Ba3PdBi (space group P21/m, monoclinic) | r2SCAN+rVV10 | n(Ba 5p) per atom summed over filled states 6.0 | E_F-referenced center of mass of the occupied Ba 5p partial DOS -14.36 eV | n(Pd 4d) per atom summed over filled states 9.7 | E_F-referenced center of mass of the occupied Pd 4d partial DOS -2.88 eV | n(Bi 6s) per atom summed over filled states 1.9 | E_F-referenced center of mass of the occupied Bi 6s partial DOS -10.32 eV
WMo (space group C2/m) | DFT-r2SCAN | n(W 5d) per atom summed over filled states 4.9 | E_F-referenced center of mass of the occupied W 5d partial DOS -3.17 eV | n(Mo 4d) per atom summed over filled states 5.2 | E_F-referenced center of mass of the occupied Mo 4d partial DOS -3.06 eV
BaAsSe2F (space group P-1, triclinic) | r2SCAN+rVV10 | n(Ba 5p) per atom summed over filled states 6.0 | mean energy of the filled barium 5p states measured from the valence band edge -11.53 eV | n(As 4s) per atom summed over filled states 1.8 | mean energy of the filled arsenic 4s states measured from the valence band edge -10.25 eV | n(As 4p) per atom summed over filled states 2.5 | mean energy of the filled arsenic 4p states measured from the valence band edge -3.12 eV
Ba2CdTeO6 (space group R-3, rhombohedral) | DFT-r2SCAN | n(Ba 5p) per atom summed over filled states 5.9 | mean energy of the filled barium 5p states measured from the valence band edge -10.43 eV | n(Cd 4d) per atom summed over filled states 9.9 | mean energy of the filled cadmium 4d states measured from the valence band edge -6.38 eV | n(Te 5s) per atom summed over filled states 0.7 | mean energy of the filled tellurium 5s states measured from the valence band edge -9.01 eV